DFT results

TiWNi2Si2 in P21/m was studied in r²SCAN, where its lattice constant a equals 6.088 Å, its lattice constant b equals 3.621 Å, its lattice constant c equals 6.931 Å, its density equals 8.811 g/cm³, its mean distance to the nearest neighbour equals 2.367 Å and its β of the conventional cell equals 91.20 °.
TaMoCo4Al2 in P4/mmm (+0.75% biaxial strain in the (001) plane) was studied in GGA-PBEsol, where its lattice constant a equals 4.161 Å, its lattice constant c equals 5.820 Å, its density equals 9.338 g/cm³, its mean distance to the nearest neighbour equals 2.533 Å, its shortest distance from Mo to its first shell of neighbours equals 2.528 Å and its longest distance from Mo to its first shell of neighbours equals 2.528 Å.
SrMg₂Ag₄ in I4/mmm, no. 139 (+2% uniaxial deformation along [110]) was studied in r²SCAN, where its lattice constant a equals 7.273 Å, its lattice constant c equals 5.675 Å, its density equals 6.283 g/cm³, its mean distance to the nearest neighbour equals 2.862 Å, its shortest distance from Ag to its first shell of neighbours equals 2.807 Å and its longest distance from Ag to its first shell of neighbours equals 3.491 Å.
Within r²SCAN, Zr₂TiRh₃ in Immm, no. 71 (+1.5% uniaxial deformation along [001]) is found to have a lattice constant a of 3.177 Å, a lattice constant b of 4.314 Å, a lattice constant c of 14.97 Å, a density of 8.726 g/cm³, a mean distance to the nearest neighbour of 2.661 Å and a shortest distance from Ti to its first shell of neighbours of 2.611 Å.